Relaxed structures from a DFT study of Sb on P's site at the In core of the 30° Shockley partial in InP (F-43m)

They can include metastable forms and reference structures, such as a clean host or a free molecule. Learned potentials proposed many of the starting structures, and made any amorphous part.

The defect in the dipole's cell (In288P287Sb, charge -2), relaxed in r2SCAN:
576
Lattice="22.3452 -20.4671 0.9988 21.172 20.4671 -0.9253 0 0 16.707" pbc="T T T"
P 13.015 9.763 -0.389
In 27.55 7.231 -0.254
P 27.517 9.783 -0.253
In 15.437 10.621 -0.269
In 29.914 10.653 -0.335
P 17.898 6.385 -0.228
P 25.146 6.379 -0.196
In 20.314 7.228 -0.192
P 20.289 9.784 -0.204
In 22.702 10.635 -0.198
P 15.468 13.185 -0.241
P 22.707 13.189 -0.152
In 17.893 14.035 -0.162
In 25.116 14.048 -0.185
In 25.219 3.825 -0.138
P 25.144 16.598 -0.091
P 17.982 16.591 -0.049
In 20.398 17.468 -0.036
P 13.529 -0.494 0.098
In 27.956 -2.979 0.246
In 13.549 -3.047 0.265
P 30.527 -7.231 0.395
P 32.973 -3.74 0.406
In 11.184 -6.569 0.463
In 32.946 -6.325 0.488
P 11.23 -4.061 0.478
P 8.742 -7.278 0.632
In 6.369 -2.989 0.783
In 35.419 -2.915 0.864
P 6.439 -0.443 1.031
In 4.098 0.449 1.045
P 42.931 -0.44 1.113
In 40.553 0.431 1.181
P 35.62 -0.382 1.28
P 4.415 2.995 1.277
In 6.883 3.787 1.381
In 35.924 3.894 1.53
P 6.93 6.36 1.455
P 35.968 6.443 1.564
In 9.365 7.191 1.63
P 10 -0.659 1.667
P 11.901 2.902 1.733
P 33.518 3.131 1.692
In 31.146 7.288 1.705
P 31.134 9.828 1.733
In 11.796 10.664 1.668
In 14.307 3.805 1.848
P 14.252 6.367 1.769
P 28.757 6.4 1.833
P 16.659 9.781 1.829
In 26.319 10.643 1.842
P 19.197 2.979 1.944
In 28.815 3.846 1.898
P 21.533 6.382 1.901
In 16.671 7.221 1.853
In 23.941 7.232 1.893
P 23.912 9.786 1.886
In 19.078 10.629 1.886
P 19.095 13.186 1.929
P 26.32 13.192 1.885
In 21.51 14.045 1.945
P 31.256 -0.449 1.976
P 26.421 2.975 1.958
In 21.602 3.828 1.962
P 21.567 16.599 2.046
In 23.976 17.474 2.018
P 17.006 -0.438 2.122
P 24.165 -0.44 2.107
In 12.276 0.378 2.125
In 19.381 0.428 2.103
In 26.561 0.421 2.072
P 19.526 -17.476 2.309
In 21.936 -16.615 2.268
P 22.005 -14.056 2.345
In 21.99 -6.393 2.337
P 21.915 -3.838 2.257
In 17.116 -2.99 2.267
In 24.322 -2.992 2.271
In 33.503 0.664 2.333
In 17.2 -13.19 2.402
In 24.425 -13.211 2.358
P 17.2 -10.637 2.425
P 24.445 -10.65 2.379
In 19.608 -9.793 2.376
In 26.87 -9.816 2.435
P 26.854 -7.253 2.39
P 19.58 -7.238 2.351
In 14.767 -6.42 2.42
P 14.739 -3.872 2.359
P 29.221 -3.837 2.354
In 31.643 -2.949 2.414
In 12.389 -9.856 2.543
In 29.275 -6.396 2.463
In 10.002 -3.119 2.498
P 31.729 -10.693 2.567
P 12.389 -7.325 2.554
P 34.164 -7.224 2.602
In 7.552 -6.411 2.738
In 36.598 -6.4 2.833
P 7.578 -3.87 2.821
P 36.658 -3.839 2.932
In 39.106 -3.008 3.032
P 2.912 -0.436 3.106
In 7.895 0.326 3.068
In 0.549 0.441 3.168
P 39.358 -0.457 3.251
In 36.97 0.375 3.361
P 8.164 2.886 3.445
P 37.094 2.96 3.58
P 10.593 6.3 3.731
In 34.773 7.277 3.672
In 10.616 3.703 3.781
In 32.375 3.992 3.809
P 32.344 6.519 3.8
In 13.004 7.205 3.835
P 13.011 9.783 3.773
In 29.927 10.665 3.835
In 27.551 7.254 3.921
P 27.524 9.803 3.923
In 15.434 10.636 3.905
P 15.457 13.201 3.934
P 15.558 2.969 3.962
P 30.029 2.976 3.965
In 17.967 3.824 4.019
In 25.21 3.831 4.037
P 17.903 6.381 3.95
P 25.151 6.386 3.981
In 20.317 7.226 3.987
P 20.296 9.782 3.973
In 22.709 10.637 3.979
P 22.72 13.191 4.02
In 17.884 14.043 4.018
In 25.13 14.056 3.986
In 30.112 0.395 4.1
P 22.812 2.975 4.062
P 17.945 16.6 4.125
P 25.183 16.605 4.069
In 20.369 17.469 4.141
P 20.572 -0.433 4.205
P 27.723 -0.449 4.193
In 15.762 0.42 4.176
In 22.961 0.423 4.186
In 20.702 -2.985 4.338
P 13.393 -0.454 4.257
P 23.128 -17.47 4.353
In 18.314 -16.626 4.407
In 25.56 -16.617 4.369
P 25.632 -14.056 4.448
In 20.797 -13.208 4.439
P 23.205 -7.244 4.434
In 18.371 -6.391 4.442
P 18.308 -3.838 4.369
P 25.552 -3.847 4.374
In 13.504 -3.006 4.421
In 27.97 -2.993 4.414
P 18.387 -14.063 4.479
In 28.072 -13.242 4.539
P 28.097 -10.668 4.532
P 20.811 -10.648 4.464
In 15.997 -9.793 4.525
In 23.227 -9.802 4.464
P 15.972 -7.244 4.512
In 25.624 -6.405 4.465
P 32.993 -3.735 4.536
P 13.598 -10.65 4.629
In 30.521 -9.807 4.637
P 30.532 -7.229 4.568
In 11.164 -6.442 4.62
P 11.145 -3.911 4.612
In 32.953 -6.321 4.662
P 8.751 -7.261 4.804
In 6.412 -2.953 4.938
In 35.457 -2.972 5.034
P 6.554 -0.418 5.135
In 33.584 0.657 5.132
In 4.189 0.425 5.161
P 42.868 -0.438 5.314
In 40.483 0.427 5.387
P 4.439 2.981 5.439
P 35.827 -0.471 5.494
In 6.919 3.733 5.539
P 6.945 6.325 5.619
In 35.948 3.898 5.684
P 35.976 6.446 5.746
P 9.805 -0.585 5.821
In 9.37 7.181 5.795
In 11.796 10.663 5.84
P 11.894 2.902 5.921
P 33.56 3.106 5.867
P 14.253 6.365 5.935
In 31.141 7.309 5.907
P 31.131 9.848 5.918
In 14.292 3.799 6.023
In 28.805 3.853 6.024
P 28.755 6.408 6.001
In 16.668 7.223 6.024
P 16.661 9.784 5.997
In 26.32 10.645 6.023
P 19.193 2.979 6.127
P 26.413 2.978 6.128
In 21.6 3.825 6.145
P 21.533 6.38 6.082
In 23.942 7.231 6.071
P 23.912 9.786 6.065
In 19.081 10.629 6.058
P 19.103 13.186 6.095
P 26.319 13.193 6.062
In 21.519 14.047 6.114
P 31.455 -0.377 6.173
P 21.587 16.602 6.199
In 24 17.479 6.169
P 16.961 -0.429 6.288
P 24.137 -0.443 6.295
In 12.068 0.343 6.316
In 19.349 0.426 6.275
In 26.523 0.423 6.262
In 21.922 -16.616 6.444
P 21.907 -3.84 6.439
In 17.085 -2.981 6.445
In 24.313 -2.995 6.439
P 19.508 -17.48 6.485
P 22.001 -14.056 6.522
In 24.422 -13.207 6.535
P 19.577 -7.236 6.536
In 21.987 -6.394 6.518
P 14.698 -3.839 6.527
P 29.249 -3.816 6.521
In 31.673 -2.906 6.537
In 17.206 -13.185 6.579
P 17.201 -10.632 6.61
P 24.448 -10.646 6.554
In 19.608 -9.79 6.557
In 26.875 -9.81 6.607
P 26.866 -7.245 6.562
In 14.749 -6.388 6.596
In 29.288 -6.381 6.634
P 31.731 -10.701 6.739
In 12.375 -9.804 6.716
P 12.36 -7.264 6.711
In 9.94 -2.945 6.696
P 34.162 -7.225 6.78
In 7.548 -6.399 6.907
In 36.596 -6.405 7.023
P 7.564 -3.867 6.997
P 36.645 -3.846 7.143
In 39.087 -2.995 7.219
P 2.961 -0.43 7.234
In 7.987 0.314 7.321
In 0.59 0.438 7.314
P 39.3 -0.441 7.478
In 36.911 0.454 7.613
P 8.15 2.898 7.651
P 37.095 3.009 7.767
In 34.761 7.292 7.845
In 10.595 3.718 7.948
P 10.592 6.31 7.908
P 13.023 9.768 7.934
In 32.365 3.908 7.96
P 32.354 6.462 7.966
In 13.008 7.196 8.002
In 29.918 10.679 8.014
P 15.547 2.975 8.141
P 29.987 3.03 8.121
P 17.898 6.384 8.126
In 27.553 7.239 8.102
P 27.523 9.793 8.102
In 15.441 10.629 8.079
P 15.473 13.192 8.109
In 30.148 0.49 8.18
P 22.813 2.971 8.244
In 17.955 3.826 8.197
In 25.217 3.827 8.218
P 25.148 6.382 8.161
In 20.313 7.228 8.163
P 20.292 9.785 8.151
In 22.705 10.639 8.156
P 22.715 13.194 8.197
In 17.899 14.04 8.186
In 25.125 14.059 8.159
P 25.166 16.61 8.247
P 27.768 -0.431 8.329
In 15.719 0.422 8.349
P 17.996 16.596 8.268
In 20.414 17.469 8.303
P 13.346 -0.432 8.424
P 20.535 -0.432 8.39
In 22.934 0.416 8.374
P 23.137 -17.471 8.516
In 25.571 -16.621 8.522
P 18.285 -3.83 8.548
P 25.544 -3.847 8.536
In 20.688 -2.985 8.517
In 18.328 -16.617 8.59
P 25.637 -14.059 8.616
In 20.802 -13.207 8.618
P 20.818 -10.648 8.64
In 23.232 -9.803 8.639
P 23.211 -7.245 8.608
In 18.356 -6.384 8.621
In 25.629 -6.404 8.636
In 13.468 -2.978 8.603
In 27.95 -2.981 8.557
P 18.393 -14.057 8.656
In 28.077 -13.247 8.689
P 28.097 -10.673 8.7
In 15.984 -9.781 8.701
P 15.951 -7.228 8.689
P 30.53 -7.237 8.741
P 32.976 -3.74 8.665
P 13.577 -10.623 8.803
In 30.523 -9.817 8.809
In 11.146 -6.4 8.795
In 32.946 -6.325 8.838
P 11.105 -3.872 8.777
P 8.743 -7.251 8.977
In 6.398 -2.965 9.107
In 35.416 -2.923 9.222
P 6.521 -0.418 9.299
In 4.163 0.438 9.328
P 42.946 -0.44 9.482
In 40.562 0.428 9.538
P 35.618 -0.391 9.649
P 4.426 2.99 9.613
In 6.893 3.784 9.697
P 6.933 6.359 9.794
In 35.924 3.896 9.873
P 35.97 6.444 9.912
In 9.368 7.184 9.97
In 11.81 10.631 10.002
P 9.794 -0.561 10.127
P 11.883 2.917 10.094
P 33.521 3.126 10.05
P 14.248 6.372 10.117
In 31.149 7.304 10.059
P 31.131 9.848 10.085
In 14.283 3.807 10.2
In 28.823 3.84 10.245
P 28.764 6.399 10.184
In 16.666 7.223 10.203
In 23.935 7.228 10.248
P 16.659 9.784 10.179
P 23.907 9.783 10.241
In 19.078 10.635 10.237
In 26.315 10.641 10.196
P 26.309 13.19 10.237
P 31.228 -0.386 10.3
P 19.179 2.974 10.303
P 26.427 2.974 10.309
In 21.589 3.819 10.32
P 21.526 6.376 10.258
P 19.102 13.194 10.279
In 21.52 14.053 10.294
In 26.57 0.42 10.417
P 21.587 16.609 10.392
In 24.006 17.481 10.358
P 16.895 -0.424 10.486
P 24.174 -0.443 10.456
In 12.063 0.367 10.507
In 19.3 0.421 10.46
In 21.942 -16.621 10.616
P 21.922 -3.84 10.607
In 17.059 -2.974 10.626
In 24.332 -2.995 10.618
In 31.534 -2.886 10.566
P 19.531 -17.479 10.658
P 22.009 -14.062 10.697
In 24.428 -13.216 10.707
P 24.445 -10.656 10.73
In 19.611 -9.792 10.728
P 26.854 -7.259 10.737
P 19.583 -7.238 10.701
In 21.993 -6.394 10.689
P 14.662 -3.821 10.713
P 29.168 -3.848 10.673
In 33.502 0.655 10.693
In 17.202 -13.188 10.753
P 17.203 -10.635 10.774
In 26.869 -9.822 10.776
In 14.731 -6.373 10.777
In 29.278 -6.409 10.806
P 31.732 -10.702 10.918
In 12.362 -9.764 10.897
P 34.184 -7.268 10.93
P 12.326 -7.21 10.908
In 9.917 -2.941 10.88
In 7.539 -6.412 11.08
In 36.606 -6.402 11.189
P 7.554 -3.88 11.165
P 36.718 -3.839 11.264
In 39.155 -3.011 11.36
P 3.012 -0.427 11.448
In 7.883 0.399 11.407
In 0.619 0.43 11.519
P 39.374 -0.459 11.607
In 36.995 0.399 11.704
P 8.111 2.946 11.817
P 37.106 2.976 11.922
In 34.771 7.289 12.01
In 10.572 3.716 12.111
P 10.585 6.308 12.092
P 13.011 9.775 12.129
In 32.381 3.992 12.164
P 32.345 6.521 12.15
In 13.002 7.199 12.188
In 29.927 10.671 12.189
P 15.526 2.965 12.321
P 30.033 2.98 12.32
P 17.889 6.373 12.305
P 25.152 6.382 12.333
In 20.306 7.222 12.34
In 27.555 7.249 12.272
P 20.289 9.781 12.327
P 27.525 9.801 12.276
In 15.433 10.63 12.258
In 22.703 10.638 12.332
P 15.466 13.197 12.287
In 25.129 14.058 12.34
P 22.813 2.97 12.413
In 17.944 3.814 12.377
In 25.214 3.825 12.389
P 22.717 13.195 12.375
In 17.892 14.047 12.37
P 25.183 16.614 12.434
P 20.564 -0.437 12.531
P 27.727 -0.448 12.544
In 22.958 0.417 12.527
In 30.113 0.4 12.469
P 17.963 16.605 12.477
In 20.388 17.469 12.491
In 15.644 0.413 12.567
P 23.137 -17.477 12.701
In 25.567 -16.629 12.704
P 25.56 -3.851 12.724
P 18.3 -3.838 12.702
In 20.7 -2.989 12.682
P 13.225 -0.43 12.693
In 18.328 -16.621 12.755
P 18.395 -14.06 12.827
P 25.63 -14.068 12.799
In 20.805 -13.209 12.79
P 20.817 -10.65 12.814
In 23.232 -9.805 12.815
P 15.965 -7.239 12.843
P 23.21 -7.247 12.784
In 18.367 -6.39 12.786
In 25.63 -6.409 12.816
Sb 33.009 -3.7 12.847
In 13.454 -2.975 12.81
In 27.975 -2.989 12.766
In 28.061 -13.241 12.869
P 28.078 -10.676 12.88
P 13.592 -10.634 12.949
In 15.996 -9.788 12.867
P 30.504 -7.271 12.922
In 30.504 -9.839 12.986
In 32.955 -6.486 13.017
In 11.114 -6.344 13.01
P 11.047 -3.775 13.033
P 8.734 -7.252 13.159
In 6.429 -3 13.291
In 35.655 -2.912 13.411
P 6.661 -0.444 13.497
In 4.255 0.429 13.538
In 33.585 0.633 13.494
P 42.906 -0.438 13.656
In 40.515 0.429 13.734
P 4.435 2.987 13.796
P 35.872 -0.412 13.852
In 6.879 3.821 13.881
In 35.952 3.894 14.029
P 6.928 6.384 13.975
P 35.978 6.443 14.081
P 33.565 3.094 14.217
In 9.367 7.19 14.153
In 11.805 10.634 14.213
P 11.833 2.878 14.286
P 14.231 6.347 14.3
In 31.141 7.305 14.258
P 31.129 9.844 14.269
In 14.264 3.777 14.383
In 28.809 3.844 14.384
P 21.53 6.377 14.432
P 28.756 6.401 14.355
In 16.654 7.209 14.38
In 23.939 7.227 14.421
P 16.651 9.773 14.354
P 23.906 9.781 14.417
In 19.072 10.625 14.412
In 26.314 10.633 14.374
P 26.303 13.183 14.421
P 19.193 2.975 14.475
P 26.417 2.973 14.481
In 21.601 3.822 14.494
P 19.099 13.185 14.453
In 21.515 14.047 14.471
In 23.994 17.48 14.537
P 16.978 -0.441 14.606
P 24.146 -0.448 14.636
P 31.441 -0.344 14.567
In 19.363 0.422 14.605
In 26.532 0.418 14.618
P 21.581 16.604 14.565
P 19.518 -17.477 14.837
In 21.933 -16.62 14.795
P 21.918 -3.842 14.781
In 17.095 -2.991 14.786
In 24.328 -2.998 14.793
P 22.005 -14.059 14.875
In 17.208 -13.188 14.925
In 24.425 -13.21 14.886
P 17.203 -10.636 14.949
P 24.447 -10.649 14.909
In 19.611 -9.793 14.904
P 19.581 -7.239 14.876
P 26.865 -7.246 14.918
In 14.757 -6.412 14.939
In 21.991 -6.396 14.865
P 14.711 -3.863 14.857
P 29.211 -3.818 14.901
In 12.094 0.378 14.886
In 12.378 -9.824 15.046
In 26.872 -9.811 14.962
P 12.363 -7.284 15.029
In 29.29 -6.386 14.993
In 31.597 -2.855 15.05
P 31.729 -10.699 15.098
P 34.174 -7.265 15.16
In 7.535 -6.439 15.272
In 9.933 -3.101 15.263
In 36.602 -6.414 15.374
P 7.529 -3.899 15.382
P 36.701 -3.855 15.533
In 39.128 -2.994 15.59
P 2.996 -0.426 15.598
In 0.609 0.435 15.665
In 7.662 0.425 15.705
P 39.32 -0.438 15.821
In 36.942 0.482 15.976
P 8.089 2.953 15.988
P 9.937 -0.638 16.122
P 37.104 3.032 16.124
In 34.767 7.267 16.186
In 10.566 3.717 16.32
In 32.365 3.903 16.306
P 10.577 6.305 16.272
P 32.354 6.455 16.316
In 12.999 7.19 16.373
P 15.559 2.968 16.49
P 29.987 3.031 16.493
In 17.967 3.83 16.546
In 30.148 0.491 16.585
P 22.817 2.969 16.592
P 20.559 -0.435 16.718
P 27.767 -0.431 16.698
In 15.859 0.429 16.709
In 22.952 0.415 16.715
P 23.136 -17.473 16.876
In 18.338 -16.608 16.943
In 25.566 -16.621 16.886
P 18.307 -3.842 16.882
P 25.547 -3.844 16.907
In 20.705 -2.987 16.86
P 25.634 -14.06 16.975
P 18.395 -14.049 17.008
In 20.805 -13.202 16.969
P 20.817 -10.644 16.992
In 15.991 -9.802 17.046
In 23.232 -9.8 16.993
P 15.967 -7.251 17.025
P 23.21 -7.242 16.962
In 18.368 -6.395 16.964
In 25.63 -6.403 16.993
In 28.067 -13.233 17.062
P 13.587 -10.653 17.13
P 28.093 -10.663 17.063
In 30.52 -9.81 17.165
